First-principles data

## clean monoclinic HfO2(-111) surface, one impact of a neutral 50 eV Kr atom, along the surface normal, aiming point 0.1 Å from the uppermost Hf atom, trajectory missing O at the top by 1.69 Å and Hf 0.9 Å below the top by 0.10 Å, 0 K slab, at the instant of maximum force on the projectile
PBEsol on r2SCAN geometries results
remark: not checked against measurements; one trajectory, not a mean
potential energy U, with U = 0 for the slab at rest and the projectile infinitely far away: 34.59 eV

## (100)-oriented Si slab with a 2×1 reconstruction and every dimer atom singly terminated by F, one impact of a neutral 50 eV Ar atom, incident at 0° to the surface normal, trajectory 1.28 Å from F (height 1.5 Å above the top) and 1.26 Å from a top-level Si, 0 K slab, snapshot at peak projectile force
RPBE on r2SCAN geometries results
remark: not checked against measurements; one trajectory, not a mean
potential energy U, with U = 0 for the slab at rest and the projectile infinitely far away: 19.91 eV

## reconstructed bare β-Si3N4(0001), one impact of a neutral 25 eV O atom, incident along the normal, aimed at a point 0.1 Å from the highest Si atom, on a line that passes 0.10 Å from Si 0.6 Å below the top and 1.66 Å from N at the top, slab at 0 K, at the moment of the greatest force on the projectile
RPBE on r2SCAN geometries results
remark: not checked against measurements; one trajectory, not a mean
potential energy U, with U = 0 for the slab at rest and the projectile infinitely far away: 17.77 eV

## free monolayer of h-BN, one impact of a neutral 5 eV Cl atom, incident along the normal, on a line that passes 0.71 Å from B at the top and 0.73 Å from N at the top, slab at 0 K, at the moment of the greatest force on the projectile
r2SCAN+rVV10 on r2SCAN geometries results
remark: not checked against measurements; one trajectory, not a mean
potential energy U, with U = 0 for the slab at rest and the projectile infinitely far away: 2.56 eV